Compound; Space group; Case; Theory; Result
BrCaCl; #10; -1.2% (001) biaxial strain; PBEsol; "total energy per atom referenced to zero strain -0.063 meV atom⁻¹; average in-plane stress (tensile positive) -0.168 GPa"
ordered Zr0.25Ti0.75O2; #3; +1.6% axial strain in the [001] direction; MACE-MPA-0 (machine-learned potential); "total energy per atom referenced to zero strain 1.993 meV atom⁻¹; uniaxial tensile stress (negative in compression) 3.588 GPa"
AsGa3P2; #115; +2.25% axial strain in the [100] direction; PET-OMAD-S (machine-learned potential); "total energy per atom referenced to zero strain 3.602 meV atom⁻¹; uniaxial tensile stress (negative in compression) 2.408 GPa"
CoTiO3 (cobalt titanium oxide); #148; (10-10)-plane biaxial strain: +3%, cell clamped out of plane; rigid-ion Morse (force field); "total energy per atom referenced to zero strain 19.09 meV atom⁻¹; average in-plane stress (tensile positive) 8.823 GPa"
L12 Pt3Ti; -; -1.2% (001) biaxial strain; MACE-MPA-0 (machine-learned potential); "total energy per atom referenced to zero strain 5.355 meV atom⁻¹; average in-plane stress (tensile positive) -4.798 GPa"
CdIMgP; #156; -0.5% (0001) biaxial strain; PBEsol+D3(BJ); "total energy per atom referenced to zero strain 0.514 meV atom⁻¹; average in-plane stress (tensile positive) -0.609 GPa"
GaSb (gallium antimonide); -; -2.4% axial strain in the [001] direction; PBE+D3; "total energy per atom referenced to zero strain 2.725 meV atom⁻¹; uniaxial tensile stress (negative in compression) -1.237 GPa"
ordered Cd0.5Zn0.5Se; #156; -1% axial strain in the [1-100] direction; Stillinger-Weber (force field); "total energy per atom referenced to zero strain 0.708 meV atom⁻¹; uniaxial tensile stress (negative in compression) -0.900 GPa"